Simulation summary

rhombohedral YOF in #166, Ga-for-Y substitution, chemical potentials referenced to the elemental phases
functional: r²SCAN with HSE06 band edges
remark: not checked against measurements
defect formation enthalpy with the Fermi energy at midgap: 5.87 eV
most stable charge state with the Fermi level at midgap: 0.00 e